Computed values

Li$_4$Mg$_2$Cd$_2$Bi$_3$Sb [Fmm2] was studied in HSE06 (remark: doubtful: it includes the strain energy of another functional's geometry), where its energy of mixing ΔE$_{mix}$ (reference states: Li$_2$MgCdBi$_2$ and Li$_2$MgCdSb$_2$, both in space group P$\bar{4}$m2) equals 0.898 meV per atom.